RaSe (radium selenide) [Fm-3m], temperature: 300 by Boltzmann equation in PET-MAD, on a structure that the potential relaxed and DFT didn't -> orientationally averaged κ_ph at T = 300 K from the BTE with MLIP force constants 1.37 W/(m·K), BTE-calculated κ_latt in the direction of easiest heat flow at 300 K (ML interatomic potential) 1.37 W/(m·K), MLIP-BTE phonon thermal conductivity at 300 K, minimised over all directions 1.37 W/(m·K), ratio of largest to smallest principal lattice thermal conductivity at 300 K from the phonon Boltzmann equation with a machine-learnt potential 1.00, isotropic average of κ_l at 300 K in the absence of isotopic disorder (MLFF-based Boltzmann transport calculation) 1.37 W/(m·K), average phonon linewidth-to-frequency ratio at 300 K from the Boltzmann transport equation with a machine-learned interatomic potential 6.08 %
V4O9 [Pc], temperature: 300 by Boltzmann equation in PET-OMat, on a structure that the potential relaxed and DFT didn't -> orientationally averaged κ_ph at T = 300 K from the BTE with MLIP force constants 1.32 W/(m·K), isotropic average of κ_l at 300 K in the absence of isotopic disorder (MLFF-based Boltzmann transport calculation) 1.32 W/(m·K), average phonon linewidth-to-frequency ratio at 300 K from the Boltzmann transport equation with a machine-learned interatomic potential 2.87 %, fractional contribution of the wave-like channel to κ_ph at T = 300 K from the BTE using a machine-learning potential (MLP) 27.72 %, proportion of heat-carrying phonon scattering due to 4-phonon interactions at 300 K (Peierls-Boltzmann equation, machine-learning force field) 22.3 %, mean free path above which phonons carry half of the heat at 300 K (Boltzmann transport, machine-learned potential) 7.9 nm
Zn2GeO4 (zinc germanate) [R-3], temperature: 300 by Boltzmann equation in PET-MAD, on a structure that the potential relaxed and DFT didn't -> orientationally averaged κ_ph at T = 300 K from the BTE with MLIP force constants 4.90 W/(m·K), BTE-calculated κ_latt in the direction of easiest heat flow at 300 K (ML interatomic potential) 6.97 W/(m·K), MLIP-BTE phonon thermal conductivity at 300 K, minimised over all directions 3.87 W/(m·K), ratio of largest to smallest principal lattice thermal conductivity at 300 K from the phonon Boltzmann equation with a machine-learnt potential 1.80, isotropic average of κ_l at 300 K in the absence of isotopic disorder (MLFF-based Boltzmann transport calculation) 4.95 W/(m·K), average phonon linewidth-to-frequency ratio at 300 K from the Boltzmann transport equation with a machine-learned interatomic potential 1.67 %
K3Na2CuP18 [P1], temperature: 300 by Boltzmann equation in PET-MAD, on a structure that the potential relaxed and DFT didn't -> orientationally averaged κ_ph at T = 300 K from the BTE with MLIP force constants 0.29 W/(m·K), BTE-calculated κ_latt in the direction of easiest heat flow at 300 K (ML interatomic potential) 0.37 W/(m·K), MLIP-BTE phonon thermal conductivity at 300 K, minimised over all directions 0.24 W/(m·K), ratio of largest to smallest principal lattice thermal conductivity at 300 K from the phonon Boltzmann equation with a machine-learnt potential 1.51, isotropic average of κ_l at 300 K in the absence of isotopic disorder (MLFF-based Boltzmann transport calculation) 0.29 W/(m·K), average phonon linewidth-to-frequency ratio at 300 K from the Boltzmann transport equation with a machine-learned interatomic potential 7.07 %